We ran ωB97M-V//ωB97X-D3(BJ) on the gas-phase dissociation HfCl2(OtBu)⁻ → HfCl(OtBu) + Cl⁻ (remark: not checked against measurements; the spin-orbit correction may lower a closed shell slightly too much) and found that its energy change on dissociation at 0 K is 2.38 eV.
We ran ωB97M-V//ωB97X-D3(BJ) on the gas-phase dissociation RuCpCl(CO)⁻ → RuCp(CO) + Cl⁻ (remark: not checked against measurements) and found that its energy change on dissociation at 0 K is 2.22 eV.
We ran ωB97M-V//ωB97X-D3(BJ) on the gas-phase dissociation CoI(CO)2⁺ → CoI(CO) + CO⁺ (remark: not checked against measurements; a ground state's spin is unsure) and found that its energy change on dissociation at 0 K is 6.67 eV.
When the gas-phase dissociation YCl3(PH3)⁻ → YCl2(PH3)⁻ (as loosely held pieces) + Cl is calculated with ωB97M-V//ωB97X-D3(BJ) (remark: not checked against measurements; a ground state's spin is unsure), the energy change on dissociation at 0 K is 5.38 eV.